DFT results

According to optB86b-vdW on r2SCAN geometries, a Sc dopant on a Si site (ScSi) in titanium disilicide (Fddd) (remark: not checked against measurements) has a solution energy of Sc relative to bulk Sc and bulk Si of 1.03 eV. At the RPBE on r2SCAN geometries level, Ir on Sc's site in ScAl (Pm-3m) (rich limits set by the pure elements or spontaneous vacancies, ignoring other compounds) (remark: not checked against measurements; may not be converged with the cell's size) shows a defect formation energy of dissolved Ir, Sc-rich chemical potentials, bulk Ir reference of -0.26 eV and a defect formation energy of dissolved Ir, Al-rich chemical potentials, bulk Ir reference of -1.13 eV. At the RPBE on r2SCAN geometries level, a Be dopant on a Ti site (BeTi) in titanium mononitride (Fm-3m) (remark: not checked against measurements) shows a solution energy of Be relative to bulk Be and bulk Ti of 2.38 eV. At the optB86b-vdW on r2SCAN geometries level, a Bi dopant on a C site (BiC) in zirconium monocarbide (Fm-3m) (chemical-potential range limited by precipitation of the pure elements or by vacancies forming spontaneously, without other compounds as competing phases) (remark: not checked against measurements) shows a defect formation energy of dissolved Bi, Zr-rich chemical potentials, bulk Bi reference of 5.49 eV and a defect formation energy of dissolved Bi, C-rich chemical potentials, bulk Bi reference of 6.68 eV.